Within r²SCAN with half a core hole, an O atom (neighbours Ga at 1.84 Å (which has 4 O), In at 2.08 Å (5 O), In at 2.13 Å (5 O)) in amorphous phase of In-Ga-Zn-O with 10:1:1 cation stoichiometry (defect-free quenched configuration #1, spectral broadening 1 eV, measured ZnO peak used as the energy calibration standard) (remark: such values missed their lab check; a learned potential made the glass) is found to have an O K-edge onset energy (σ = 0.25 Mb) of 531.58 eV, a spectral centroid Ec of the oxygen K-edge absorption in the range 528 to 548 eV of 538.75 eV, an O K-edge NEXAFS peak position (1st of 2) of 534.9 eV and an O K-edge NEXAFS peak energy (2nd peak out of 2) of 539.9 eV.

Within r²SCAN with a full core hole, an O atom (neighbours Zn at 2.00 Å (which has 4 O), Ga at 2.01 Å (5 O), In at 2.06 Å (6 O), In at 2.26 Å (5 O)) in amorphous InGaZnO4 (cooled at 270 K/ps) (defect-free, quenched sample 3, rearranged to a lower form, 1 eV broadening, energy scale calibrated to ZnO's measured peak) (remark: such values missed their lab check; a learned potential made the glass) is found to have an O K-edge onset energy (σ = 0.25 Mb) of 531.80 eV, a spectral centroid Ec of the oxygen K-edge absorption in the range 528 to 548 eV of 538.82 eV, an O K-edge NEXAFS peak position (1st of 3) of 533.3 eV, an O K-edge NEXAFS peak energy (2nd peak out of 3) of 540.7 eV and an oxygen K-edge NEXAFS peak position (3rd peak out of 3) of 545.5 eV.

Within r²SCAN with a full core hole, an O atom (of a hydroxyl; neighbours Ga at 1.94 Å (which has 5 O), Zn at 2.03 Å (4 O); H at 0.968 Å; 0.97 Å from the defect) at interstitial H (charge +1; as a hydroxyl; nearest metals Ga at 2.5 Å, Zn at 2.5 Å, Zn at 2.6 Å, Zn at 2.7 Å and In at 2.8 Å) in amorphous phase of In-Ga-Zn-O with 1:1:4 cation stoichiometry (1 eV broadening, energies calibrated against the measured ZnO peak) (remark: such values missed their lab check; a learned potential made the glass) is found to have an O K-edge onset energy (σ = 0.25 Mb) of 533.34 eV, a spectral centroid Ec of the oxygen K-edge absorption in the range 528 to 548 eV of 539.60 eV, an O K-edge NEXAFS peak position (1st of 4) of 536.6 eV, an O K-edge NEXAFS peak energy (2nd peak out of 4) of 538.4 eV, an oxygen K-edge NEXAFS peak position (3rd peak out of 4) of 542.0 eV and an O K-edge NEXAFS peak position (4th of 4) of 544.1 eV.

An O atom (neighbours Ga at 1.84 Å (which has 5 O), Ga at 1.93 Å (6 O), Ga at 2.12 Å (5 O), Ga at 2.15 Å (5 O)) in amorphous Ga2O3 (defect-free, quenched sample 1, 1 eV broadening, energy scale calibrated to ZnO's measured peak) was studied in LAK with a full core hole on r²SCAN geometries (remark: such values missed their lab check; a learned potential made the glass), where its O K-edge onset energy (σ = 0.25 Mb) equals 532.99 eV, its spectral centroid Ec of the oxygen K-edge absorption in the range 528 to 548 eV equals 538.92 eV, its O K-edge NEXAFS peak position (1st of 4) equals 534.8 eV, its O K-edge NEXAFS peak energy (2nd peak out of 4) equals 538.8 eV, its oxygen K-edge NEXAFS peak position (3rd peak out of 4) equals 540.5 eV and its O K-edge NEXAFS peak position (4th of 4) equals 542.9 eV.

Within LAK with a full core hole on r²SCAN geometries, an O atom (neighbours Zn at 1.80 Å (which has 3 O), In at 2.07 Å (6 O), In at 2.14 Å (6 O)) in amorphous In-Ga-Zn oxide (In:Ga:Zn = 4:2:3) (defect-free, quenched sample 1, 1 eV broadening, energy scale calibrated to ZnO's measured peak) (remark: such values missed their lab check; a learned potential made the glass) is found to have an O K-edge onset energy (σ = 0.25 Mb) of 531.50 eV, a spectral centroid Ec of the oxygen K-edge absorption in the range 528 to 548 eV of 538.27 eV, an O K-edge NEXAFS peak position (1st of 3) of 533.7 eV, an O K-edge NEXAFS peak energy (2nd peak out of 3) of 537.4 eV and an oxygen K-edge NEXAFS peak position (3rd peak out of 3) of 541.3 eV.

An O atom (neighbours In at 2.16 Å (which has 5 O), In at 2.16 Å (5 O), In at 2.17 Å (5 O), In at 2.24 Å (7 O)) in amorphous In2O3 (defect-free, quenched sample 1, rearranged to a lower form, 1 eV broadening, energy scale calibrated to ZnO's measured peak) was studied in LAK with a full core hole on r²SCAN geometries (remark: such values missed their lab check; a learned potential made the glass), where its O K-edge onset energy (σ = 0.25 Mb) equals 531.61 eV, its spectral centroid Ec of the oxygen K-edge absorption in the range 528 to 548 eV equals 538.44 eV, its O K-edge NEXAFS peak position (1st of 4) equals 533.2 eV, its O K-edge NEXAFS peak energy (2nd peak out of 4) equals 535.5 eV, its oxygen K-edge NEXAFS peak position (3rd peak out of 4) equals 540.4 eV and its O K-edge NEXAFS peak position (4th of 4) equals 543.8 eV.

Within r²SCAN with a full core hole, an O atom (neighbours In at 2.08 Å (which has 5 O), In at 2.10 Å (5 O), In at 2.16 Å (5 O)) in amorphous phase of In-Ga-Zn-O with 3:1:2 cation stoichiometry (defect-free quenched configuration #1, spectral broadening 1 eV, measured ZnO peak used as the energy calibration standard) (remark: such values missed their lab check; a learned potential made the glass) is found to have an O K-edge onset energy (σ = 0.25 Mb) of 530.92 eV, a spectral centroid Ec of the oxygen K-edge absorption in the range 528 to 548 eV of 538.36 eV, an O K-edge NEXAFS peak position (1st of 2) of 532.5 eV and an O K-edge NEXAFS peak energy (2nd peak out of 2) of 540.8 eV.

An O atom (neighbours In at 2.05 Å (which has 5 O), In at 2.11 Å (6 O), In at 2.22 Å (6 O)) in amorphous phase of In-Ga-Zn-O with 4:1:1 cation stoichiometry (defect-free quenched configuration #2, spectral broadening 1 eV, measured ZnO peak used as the energy calibration standard) was studied in r²SCAN with half a core hole (remark: such values missed their lab check; a learned potential made the glass), where its O K-edge onset energy (σ = 0.25 Mb) equals 530.66 eV, its spectral centroid Ec of the oxygen K-edge absorption in the range 528 to 548 eV equals 538.26 eV, its O K-edge NEXAFS peak position (1st of 3) equals 533.4 eV, its O K-edge NEXAFS peak energy (2nd peak out of 3) equals 539.2 eV and its oxygen K-edge NEXAFS peak position (3rd peak out of 3) equals 546.6 eV.